At the r²SCAN+rVV10 level, Zn$_3$NiTe$_5$ (Pm) (spin-paired calculation) shows a formation energy of -0.37 eV/atom.
At the r2SCAN level, NaBeNi4Al6O18 (P21/m) shows a formation energy of -2.27 eV/atom.
According to r2SCAN, Li$_3$Te$_2$ (P4/nmm) has a net magnetic moment of 0.00 μB/atom.
According to r2SCAN, MnPdGe$_2$ (P2$_1$) has a largest atomic moment of 3.22 μB, a magnetisation of 0.00 T, a size of the spin polarisation at Fermi level of 0.00 % and a lead of parallel spins over the best other order of -37 meV per magnetic atom.